compound  space group  case  functional  remark  result
InGa3As4  Cm  (010) surface, 6.2 Å film  revTPSS  -  electron affinity 4.37 eV
Au2In3Sn  R-3m  (10-11) surface, 12.0 Å film  r2SCAN  -  work function 4.21 eV
YScInN3  I4mm  -  PBE  doubtful  mean electronic relative permittivity 10.64; long-wavelength refractive index (mean over directions) 3.262
PdNi5  C2/m, No. 12  -  EAM (force field)  without LO-TO splitting  top optical phonon 300 cm-1
PbSi2Ge3  Cm, No. 8  -  PBEsol  -  volume 24.1 Å³/atom
Pb2SnSSe2  P3m1, No. 156  -  PBE  without LO-TO splitting  top optical phonon 190 cm-1
SrZn2Sb2  P-3m1, No. 164  (11-20) slab, 6.7 Å thick  PBEsol  -  ionization energy 3.78 eV
Cd5S2SeTe2  R3m, No. 160  (11-20) slab, 6.5 Å thick  LAK  -  ionization energy 5.77 eV